First-principles data

1. CsBC2F8 [P21/m]: HSE06 hybrid DFT theoretical direct gap Eg^dir 8.50 eV, theoretical band gap including spin-orbit coupling 8.37 eV
2. RbMg₄BiSb₂ [P4/mmm, tetragonal]: HSE06 hybrid DFT theoretical direct gap Eg^dir 1.56 eV, theoretical band gap including spin-orbit coupling 0.81 eV, theoretical Eg^dir (with SOC) 1.28 eV
3. ScTi2S4 [C2/m]: HSE06 hybrid DFT theoretical direct gap Eg^dir 0.90 eV
4. FrK2Yb(PO4)2 [P-3m1]: r2SCAN meta-GGA theoretical direct gap Eg^dir 1.00 eV, theoretical band gap including spin-orbit coupling 0.75 eV
5. Sr₃MgGe₂O₈ [P3̄m1, trigonal]: HSE06 hybrid DFT theoretical direct gap Eg^dir 5.65 eV, theoretical band gap including spin-orbit coupling 5.65 eV
6. Ba₂GeAs₂ [P2₁/c, monoclinic]: HSE06 hybrid DFT theoretical direct gap Eg^dir 1.17 eV, theoretical band gap including spin-orbit coupling 0.91 eV
7. C₁₂H₁₄Cl₂N₂O₂ [C2/c, monoclinic]: r²SCAN+rVV10 theoretical direct gap Eg^dir 4.32 eV
8. C₂₁H₁₃N₃O₂ [P1̄, triclinic]: HSE06 hybrid DFT theoretical direct gap Eg^dir 2.74 eV, theoretical band gap including spin-orbit coupling 2.68 eV
9. MnTaMoO₆ [P4₂nm, tetragonal]: HSE06 hybrid DFT theoretical direct gap Eg^dir 1.90 eV
10. Sr2Ti3O8 [C2/m]: GW (G₀W₀@r²SCAN) theoretical direct gap Eg^dir 5.13 eV, quasiparticle residue at the top of the valence band 0.74, quasiparticle renormalization factor Z at the CBM 0.74, theoretical band gap including spin-orbit coupling 4.95 eV, theoretical Eg^dir (with SOC) 5.12 eV
11. Li₃Tl₂I₅ [C2/m, monoclinic]: HSE06 hybrid DFT theoretical direct gap Eg^dir 3.75 eV, theoretical band gap including spin-orbit coupling 3.20 eV, theoretical Eg^dir (with SOC) 3.30 eV
12. KLiCeO₃ [P2₁/m, monoclinic]: r2SCAN meta-GGA theoretical direct gap Eg^dir 2.61 eV
13. Sr₆N₃Br₂F [P3̄m1, trigonal]: HSE06 hybrid DFT theoretical direct gap Eg^dir 2.84 eV, theoretical band gap including spin-orbit coupling 2.68 eV
14. kusachiite (copper bismuth oxide): HSE06 hybrid DFT theoretical direct gap Eg^dir 3.26 eV, theoretical band gap including spin-orbit coupling 3.05 eV [measured: band gap = 1.75 eV]
15. RbNbH₂Cl₈ [P1̄, triclinic]: HSE06 hybrid DFT theoretical direct gap Eg^dir 3.47 eV, theoretical band gap including spin-orbit coupling 3.40 eV
16. BiCu₂AlSe₄ [I4̄2m, tetragonal]: HSE06 hybrid DFT theoretical direct gap Eg^dir 1.46 eV, theoretical band gap including spin-orbit coupling 0.40 eV, theoretical Eg^dir (with SOC) 1.07 eV